Calculated properties

Task: estimate the rev-vdW-DF2 result for the transfer of the cyclo[C(CHCH3)CHCHCHCH] ligand from Rh(cyclo[C(CHCH3)CHCHCHCH])(chd)* to the Rh(100) surface, leaving Rh(chd)* (chd: 1,3-cyclohexadiene) (remark: this method missed its lab check; a bond is so stretched that an adsorbate may be little more than its pieces; an adsorbate's ring lies on the surface, and has nearly left its metal; the barrier may be far too high, as the path may not begin at the reactant's lowest pose; the path may not begin at the reactant's pose; DFT didn't follow the whole path).
Answer: energy barrier for the surface reaction from the adsorbed initial state 0.48 eV